First-principles data

crystal & system & method & remark & ¹¹⁵In quadrupolar coupling constant C_Q [MHz] & EFG asymmetry parameter η \\
\hline
amorphous InGaZnO4 cooled from the melt at 3 K/ps & In atom (bonded to 6 O at 2.10 to 2.26 Å), defect-free, quenched sample 1 & r2SCAN & such values missed their lab check, which had only other elements; a learned potential made the glass & -76 & 0.30 \\